* Ti$_2$MoIr (space group #225), cell parameters taken from Ti$_2$MoAl: GGA-PBEsol (remark: without LO-TO splitting) highest-frequency Γ mode without LO–TO splitting 254 cm-1
* KScTi$_2$O$_6$ (space group #123): GGA-PBEsol (remark: doubtful: it includes the strain energy of another functional's geometry) formation energy -2.86 eV/atom
* SnWO$_5$ (space group #9), at 6 gigapascals: GGA-PBEsol (remark: doubtful) hole effective mass (harmonic mean over directions) 5.440 m_0
* NbNi (space group #166): GGA-PBEsol calculated E$_g$ 0.00 eV
* Sc$_2$Hf$_3$C$_4$P (space group #160): MACE-MPA-0 (machine-learned potential) formation energy -0.89 eV/atom
* ZrTiS$_4$ (space group #164): PBE+D3(BJ) stiffness matrix element C44 15.52 GPa, Voigt-Reuss-Hill Poisson ratio ν$_{VRH}$ 0.199
* CuH$_4$VO$_4$ (space group #2): rVV10 G$_{VRH}$ 12.02 GPa, VRH-averaged elastic modulus E 32.40 GPa, Voigt-Reuss-Hill Poisson ratio ν$_{VRH}$ 0.348
* TaWS$_2$Se$_2$ (space group #156), -3% (0001) biaxial strain: PBE+D3(BJ) mean density of states in a window of roughly ±0.2 eV centred on E$_F$ 0.460 states/eV per atom, strain-induced change in total energy 29.46 meV atom⁻¹, average of the two in-plane principal stresses (tension taken as positive) -8.316 GPa
* Ag$_5$NiSn$_2$ (space group #6): GGA-PBE mean density of states in a window of roughly ±0.2 eV centred on E$_F$ 0.369 states/eV per atom
* Al$_3$NP$_2$ (space group #156), cell parameters taken from Ga$_3$NP$_2$: GGA-PBEsol average nearest-neighbor distance 2.139 angstrom, first-shell ⟨d⟩ at the Al site 2.216 angstrom
* Hf$_3$ZrO$_8$ (space group #121): GGA-PBE calculated E$_g$ 4.46 eV
* monoclinic sodium hydroxide (space group #11), -2% [100] uniaxial strain: HSE06@PBE calculated E$_g$^dir 4.633 eV